Relaxed structures from a DFT study of the gas-phase abstraction Co(tmeda)Cl2 + Cl → Co(CH3N(CH2)CH2CH2N(CH3)CH3)Cl2 + HCl; tmeda: tetramethylethylenediamine

They can include metastable forms and fragments. Learned potentials proposed many of the starting structures.

The reactants' complex (6 C, 3 Cl, 1 Co, 16 H and 2 N atoms, triplet), relaxed in ωB97X-D3(BJ):
28
pbc="F F F"
Co -1.545 0.03 0.108
C 0.231 -0.362 2.455
H -0.656 -0.177 3.072
H 0.221 -1.415 2.143
H 1.146 -0.161 3.042
N 0.175 0.513 1.266
C 0.075 1.926 1.697
H 0.929 2.175 2.351
H -0.869 2.074 2.233
H 0.073 2.579 0.816
C 1.379 0.338 0.416
H 2.141 1.094 0.666
H 1.824 -0.643 0.626
C 0.98 0.441 -1.043
H 1.837 0.217 -1.704
H 0.608 1.447 -1.275
N -0.126 -0.509 -1.3
C 0.356 -1.9 -1.126
H 1.307 -2.028 -1.673
H -0.394 -2.592 -1.518
H 0.502 -2.142 -0.068
C -0.614 -0.375 -2.689
H -1.507 -1.004 -2.805
H 0.171 -0.708 -3.39
H -0.882 0.667 -2.886
Cl -2.501 -1.911 -0.153
Cl -2.908 0.505 1.715
Cl -1.954 1.923 -0.975
